Computed values

compound, space group, system, theory, remark, γ_surf [J m⁻²], experiment
(100) AuRuGe2 surface, Pmn2_1, film 3.7 angstroms in thickness, PW91, doubtful: it includes the strain energy of another functional's geometry, 0.83, -
AgAlO2, P63/mmc, "(11-20) surface, 4.3 Å film", DFT-PBEsol, -, 1.46, -
Al2InGaO6, P-3m1, "(10-10) surface, 8.2 Å film", revPBE, doubtful: it includes the strain energy of another functional's geometry, 0.87, -
Ga2NP, R3m, "(11-20) surface, 5.3 Å film", DFT-PBEsol, -, 0.80, -
(110) ZnTe surface, F-43m, film 8.7 angstroms in thickness, RPBE+D3(BJ), doubtful: it includes the strain energy of another functional's geometry, 0.64, "surface energy 0.56 J/m² ((110) face, fracture energy, fracture experiments)"
(100) Cu6Ni surface, C2/m, film 12.6 angstroms in thickness, DFT-PBE, -, 1.52, -
(010) ordered Ge0.5Si0.5O2 surface, Cmmm, film 9.2 angstroms in thickness, DFT-PBEsol, -, 1.24, -
(001) NiPd2RuGe2 surface, P-4m2, film 13.0 angstroms in thickness, PET-OMat-S (machine-learned potential), -, 1.07, -
(001) rocksalt YbTe surface, -, film 6.2 angstroms in thickness, MACE-MPA-0 (machine-learned potential), -, 0.39, -
(10-10) InPd2La surface, P6_3/mmc, film 8.0 angstroms in thickness, SevenNet-l3i5 (machine-learned potential), -, 0.99, -
(010) orthorhombic FeB4 surface, -, film 10.5 angstroms in thickness, DFT-PBE, doubtful: it includes the strain energy of another functional's geometry, 3.44, -
(010) TaNSe surface, P2_1/c, film 11.5 angstroms in thickness, WC, doubtful: it includes the strain energy of another functional's geometry, 0.85, -
(100) ordered Hf0.5Ti0.5O2 surface, P2_1, film 14.8 angstroms in thickness, DFT-PBE, -, 1.23, -
(110) zincblende BiTl surface, -, film 12.4 angstroms in thickness, SevenNet-l3i5 (machine-learned potential), -, 0.18, -
(110) SnSeS surface, Imma, film 5.3 angstroms in thickness, PET-OMAD-S (machine-learned potential), -, 0.32, -
(001) MoW2SiGe5 surface, C2, film 13.5 angstroms in thickness, RPBE, doubtful: it includes the strain energy of another functional's geometry, 0.91, -
In3GaSb4, Cm, "(010) surface, 6.9 Å film", PET-OMat-S (machine-learned potential), -, 0.37, -
(11-20) AuIrRb4C4 surface, P-3m1, film 8.3 angstroms in thickness, DFT-PBE, -, 0.31, -
(11-20) N-phase NbNaO3 surface, -, film 8.1 angstroms in thickness, DFT (LDA), -, 1.29, -
(110) Na2BrF surface, P4/mmm, film 14.0 angstroms in thickness, PET-MAD-S 1.6 (machine-learned potential), -, -0.07, -
WP2, C2/m, "(100) surface, 3.7 Å film", PET-OMAD-S (machine-learned potential), -, 1.72, -
(001) ReSTe surface, F-43m, film 10.0 angstroms in thickness, WC, doubtful: it includes the strain energy of another functional's geometry, 0.64, -
(110) InSb-I surface, -, film 7.0 angstroms in thickness, PET-OMAD-S+D3(BJ) (machine-learned potential), -, 0.66, -
Ti2Si3Ge, C2, "(100) surface, 8.5 Å film", optB88-vdW, doubtful: it includes the strain energy of another functional's geometry, 1.73, -